Simulation summary

binary-encounter-Bethe (BEB) theory on Hartree-Fock orbitals with an ωB97M-V threshold predicts that gaseous Zr(NMe2)4 (name: tetrakis(dimethylamido)zirconium (TDMAZ)) (remark: not checked against measurements; Hartree-Fock's electronic state may differ from DFT's) has a total electron-impact ionization cross section at 8 eV of 0.205 Å², a total electron-impact ionization cross section at 10 eV of 1.28 Å², a total electron-impact ionization cross section at 12 eV of 2.66 Å², a total electron-impact ionization cross section at 15 eV of 5.66 Å², a total electron-impact ionization cross section at 20 eV of 13.0 Å² and a total electron-impact ionization cross section at 30 eV of 24.2 Å².
r2SCAN predicts that the Si vacancy (V_Si) in 3C-silicon carbide (in its lowest form at each charge) (remark: not checked against measurements) has a relaxation volume (charge -1, Fermi level at the valence band top) of 2.5 Å³, a relaxation volume (charge -1, Fermi level at the conduction band bottom) of 2.9 Å³, a slope of the formation energy with tensile biaxial strain in the (001) plane (charge -1, Fermi level at the valence band top) of -47 meV/% and a slope of the formation energy with tensile strain under uniaxial stress along [110] (charge -1, Fermi level at the valence band top) of -25 meV/%.
PBEsol predicts that ScCuSi (space group Pnma) (r2SCAN structure, axes b < a < c) has a product ρλ of resistivity and mean free path (constant mean free path, along a) of 46.8 ×10⁻¹⁶ Ω m², a product ρλ of resistivity and mean free path (constant mean free path, along b) of 25.8 ×10⁻¹⁶ Ω m², a product ρλ of resistivity and mean free path (constant mean free path, along c) of 24.9 ×10⁻¹⁶ Ω m² and a product ρλ of resistivity and mean free path (constant mean free path, from the conductivity's mean over directions) of 29.9 ×10⁻¹⁶ Ω m².
PBEsol predicts that randomly distributed C interstitials in NiSi (nickel monosilicide) (space group Pnma) (3.1 per 100 lattice sites, begun on the site that a learned potential chose) (remark: the interstitials may not be on their most stable site; many defects may have changed form on relaxing) has a shortest distance from C to the nearest C of 2.82 Å, a shortest distance from C to the nearest Ni of 1.87 Å, a shortest distance from C to the nearest Si of 1.84 Å, a shortest distance from Ni to the nearest Ni of 2.39 Å, a shortest distance from Ni to the nearest Si of 2.15 Å and a shortest distance from Si to the nearest Si of 2.48 Å.